DFT results

- AgInSiSe4 (I-4): r2SCAN+rVV10 lattice thermal conductivity along the most conductive direction at room temperature (BTE, r2SCAN) 2.15 W/mK
- monoclinic LaGeSe3 (P21/c): r2SCAN+rVV10 lattice thermal conductivity along the most conductive direction at room temperature (BTE, r2SCAN) 1.47 W/mK